## uncovered (111) face of Y₂O₃ in its bixbyite form, F atom (bonded to 3 Y of the surface) of reacted MoF6 (split into F5Mo (on O and Y) and F (on Y)), adsorption density 0.52 nm⁻²
r2SCAN ΔSCF on r2SCAN+rVV10 geometries results
remark: its lab check passed, but had no case like this; other products may be lower
F 1s core-level binding energy (CLBE, from the surface's pre-adsorption vacuum level, aligned to one measured peak): 688.71 eV

## (100)-oriented Si₀.₅Ge₀.₅ with a bare surface (tilted dimers, p(2×2) superstructure), F atom (in FN; bonded to N) of reacted NF3 (split into FN (on Ge and Si), F (on Si) and F (on Ge)), adsorption density 0.82 nm⁻²
r2SCAN ΔSCF on r2SCAN+rVV10 geometries results
remark: one random arrangement of the alloy; other products may be lower; less sure, as electrons probably drifted into a level that the hole pulls down
F 1s core-level binding energy (CLBE, from the surface's pre-adsorption vacuum level, aligned to one measured peak): 689.50 eV